Computed values

Task: estimate the r2SCAN on r2SCAN+rVV10 geometries result for an N atom (bonded to 2 C and Hf; accepting an H bond from O; one of 3 alike) of intact adsorbed Hf(NMe2)4 on AlN(0001) with 75% OH and 25% H2O on the top-layer Al sites (coverage 1.00 per nm²) (remark: the slab has an unscreened polarization field; the surface is metastable, as it has a lower form; at best metastable, as a reacted form is lower).
Answer: Bader atomic charge q(N) in the electronic ground state -1.29 e, N Bader charge (core-hole state, incl. hole charge) -1.20 e, ΔN_Bader of the adsorbate (core-hole state minus ground state, overestimates charge transfer) 0.13 and range of initial-state N 1s core-level shifts among like atoms (max − min) 0.29 eV